PdNiTe₄ (P2/m) (strained +1.5% in shear between [010] and [100]) was studied in PBE, where its electronic DOS in a window of about ±0.2 eV centered on the Fermi energy equals 0.486 states/eV per atom.
Within PBEsol, Pd4Au3Ag2Sn3 (P-3m1) (+1.2% biaxial strain in the (11-20) plane) is found to have an average volume per atom of 17 Å³/atom.
Sn₅O₆ (P2₁/c) (uniaxial strain ∥ [001]: +1%) was studied in MACE-MPA-0+D3(BJ) (machine-learned potential), where its average volume per atom equals 18 Å³/atom.
HfZr (P-6m2) was studied in PBE (remark: doubtful: it includes the strain energy of another functional's geometry), where its heat of formation equals 0.0 eV per atom.
An atomically thin sheet of Pt₃TeSSe₄ (uniaxial strain of +1.6% parallel to the shortest primitive vector) was studied in PBE (remark: doubtful), where its electron affinity equals 4.6 eV.
NaTaN2 (R-3m) (+4.5% biaxial strain in the (0001) plane, other dimensions held) was studied in PBEsol, where its energy relative to the unstrained structure equals 68.31 meV per atom and its mean in-plane normal stress in the tension-positive convention equals 18.84 GPa.
Within HSE06, ReO3-type WO₃ ((001) in-plane biaxial strain of -2%) is found to have a calculated minimum vertical band gap of 2.702 eV. Experimentally, unstrained WO3 (P21/c) has a smallest direct gap of 3.5 eV (direct optical gap, photoelectrochemical).
Within mBJ, Sc2InAlN4 (Pmmm) (-1.5% biaxial strain in the (001) plane) is found to have a calculated VBM–CBM gap of 1.8 eV.